Computed values

Formula & Symmetry & Theory & Result \\
\hline
CsCaRhF6 & #74 & r2SCAN & electron effective mass for density of states calculations 4.4 m₀; effective density of states in the conduction band at 300 K 2.3e+20 cm⁻³; energy separation between the two lowest conduction bands 1.05 eV; hole effective mass mh* 4.7 m₀; density of states effective mass of holes 7.7 m₀; effective density of states in the valence band at 300 K 5.4e+20 cm⁻³ \\
Cs3PrNd2Te6 & C2/m & r²SCAN+rVV10 & electron effective mass for density of states calculations 1.2 m₀; effective density of states in the conduction band at 300 K 3.4e+19 cm⁻³; energy separation between the two lowest conduction bands 0.29 eV; hole effective mass mh* 0.58 m₀; density of states effective mass of holes 1.1 m₀; effective density of states in the valence band at 300 K 2.9e+19 cm⁻³ \\
V2Mo2O11 & #166 & r²SCAN+rVV10 & electron effective mass for density of states calculations 1.4 m₀; effective density of states in the conduction band at 300 K 4.2e+19 cm⁻³; energy separation between the two lowest conduction bands 0.00 eV; hole effective mass mh* 3.1 m₀; density of states effective mass of holes 5.4 m₀; effective density of states in the valence band at 300 K 3.2e+20 cm⁻³ \\
BaSn2S3 & #11 & r²SCAN+rVV10 & electron effective mass for density of states calculations 1.3 m₀; effective density of states in the conduction band at 300 K 3.8e+19 cm⁻³; energy separation between the two lowest conduction bands 0.00 eV; hole effective mass mh* 0.72 m₀; density of states effective mass of holes 0.83 m₀; effective density of states in the valence band at 300 K 1.9e+19 cm⁻³ \\
Ag3Ga(PO4)2 & #12 & r2SCAN & electron effective mass for density of states calculations 0.51 m₀; effective density of states in the conduction band at 300 K 9.1e+18 cm⁻³; energy separation between the two lowest conduction bands 2.55 eV; hole effective mass mh* 4.1 m₀; density of states effective mass of holes 8.3 m₀; effective density of states in the valence band at 300 K 6e+20 cm⁻³ \\
SmHoNCl3 & #12 & r²SCAN+rVV10 & electron effective mass for density of states calculations 1.6 m₀; effective density of states in the conduction band at 300 K 5e+19 cm⁻³; energy separation between the two lowest conduction bands 1.42 eV; hole effective mass mh* 2.3 m₀; density of states effective mass of holes 7.5 m₀; effective density of states in the valence band at 300 K 5.2e+20 cm⁻³ \\
Fr2KMo3F12 & #166 & r²SCAN+U & electron effective mass for density of states calculations 1.2 m₀; effective density of states in the conduction band at 300 K 3.2e+19 cm⁻³; energy separation to the next conduction band of the same spin 0.48 eV; energy separation to the opposite-spin conduction band minimum 0.12 eV; hole effective mass mh* 4.1 m₀; density of states effective mass of holes 6.3 m₀ \\
Cs2EuSnCl6 & #225 & r²SCAN+rVV10 & electron effective mass for density of states calculations 0.92 m₀; effective density of states in the conduction band at 300 K 2.2e+19 cm⁻³; energy separation to the next conduction band of the same spin 0.31 eV; energy separation to the opposite-spin conduction band minimum 0.20 eV; hole effective mass mh* 28 m₀; density of states effective mass of holes 23 m₀ \\
trilithium niobate (Li3NbO4) & #13 & r2SCAN & electron effective mass for density of states calculations 2.2 m₀; effective density of states in the conduction band at 300 K 7.9e+19 cm⁻³; energy separation between the two lowest conduction bands 0.04 eV; hole effective mass mh* 2.8 m₀; density of states effective mass of holes 7.6 m₀; effective density of states in the valence band at 300 K 5.2e+20 cm⁻³ \\
Lu3NbO7 & #2 & r2SCAN & electron effective mass for density of states calculations 4.0 m₀; effective density of states in the conduction band at 300 K 2e+20 cm⁻³; energy separation between the two lowest conduction bands 0.08 eV; hole effective mass mh* 2.6 m₀; density of states effective mass of holes 3.1 m₀; effective density of states in the valence band at 300 K 1.4e+20 cm⁻³ \\
manganic oxide (Mn2O3) & #2 & r²SCAN+U & electron effective mass for density of states calculations 3.3 m₀; effective density of states in the conduction band at 300 K 1.5e+20 cm⁻³; energy separation to the next conduction band of the same spin 0.16 eV; hole effective mass mh* 2.1 m₀; density of states effective mass of holes 4.1 m₀; effective density of states in the valence band at 300 K 2.1e+20 cm⁻³ \\
C8H9CuN5O3S & #2 & r²SCAN+rVV10 & electron effective mass for density of states calculations 11 m₀; effective density of states in the conduction band at 300 K 9.3e+20 cm⁻³; energy separation to the next conduction band of the same spin 0.00 eV; energy separation to the opposite-spin conduction band minimum 0.28 eV; hole effective mass mh* 2.8 m₀; density of states effective mass of holes 2.5 m₀ \\